r2SCAN+rVV10 gives HfO2 in the tetragonal P42/nmc structure with La replacing 12.5% of the cations, charge-balanced by vacancies on 3.12% of the O sites (epitaxial constraint: polar phase (001), biaxial strain +2%, orientation of lowest energy for this phase, 1 SQS, Hf28La4O62) (remark: not checked against measurements; the tetragonal cell is distorted, and is tetragonal only on average) an ε_∞ (mean) of 4.62.

r²SCAN predicts that Hf0.5Zr0.5O2 in the monoclinic P21/c phase, La substituting on 3.12% of cation sites and H on 1.56% of anion sites (fully relaxed, single Zr16Hf15LaO63H SQS) (remark: not checked against measurements) has an ε_∞ (mean) of 4.71.